| Formula | System | Method | Remark | Result |
|---|---|---|---|---|
| WS₂ (N = 6) in the AbA–CaC–BcB–CaC–AbA–BcB stacking order | anion positions in capital letters, lowest atomic plane first | optB86b-vdW | not checked against measurements | spacing between the facing atomic planes of layers 1 and 2 (from the bottom) 3.067 Å; spacing between the facing atomic planes of layers 2 and 3 (from the bottom) 3.065 Å; spacing between the facing atomic planes of layers 3 and 4 (from the bottom) 3.065 Å; spacing between the facing atomic planes of layers 4 and 5 (from the bottom) 3.065 Å; spacing between the facing atomic planes of layers 5 and 6 (from the bottom) 3.067 Å |
| a 4-layer stack of GaS in AbbA BccB CaaC AccA stacking | sites lettered from the bottom, anions in capitals | LDA | not checked against measurements | spacing between the facing atomic planes of layers 1 and 2 (from the bottom) 3.014 Å; spacing between the facing atomic planes of layers 2 and 3 (from the bottom) 3.013 Å; spacing between the facing atomic planes of layers 3 and 4 (from the bottom) 3.060 Å |
| AbA-BcB-AbA-BcB-CaC-BcB-stacked 6L WSe₂ | anion positions in capital letters, lowest atomic plane first | r²SCAN+rVV10 | - | spacing between the facing atomic planes of layers 1 and 2 (from the bottom) 3.274 Å; spacing between the facing atomic planes of layers 2 and 3 (from the bottom) 3.264 Å; spacing between the facing atomic planes of layers 3 and 4 (from the bottom) 3.265 Å; spacing between the facing atomic planes of layers 4 and 5 (from the bottom) 3.265 Å; spacing between the facing atomic planes of layers 5 and 6 (from the bottom) 3.274 Å |
| 3-layer stack of α-In2Se3-type In2S3 (fourfold side down) in AbBcA BcCaB CaAbC stacking | anion positions in capital letters, lowest atomic plane first | optB86b-vdW | not checked against measurements; rough, as the gap is nearly or fully closed | spacing between the facing atomic planes of layers 1 and 2 (from the bottom) 2.866 Å; spacing between the facing atomic planes of layers 2 and 3 (from the bottom) 2.864 Å |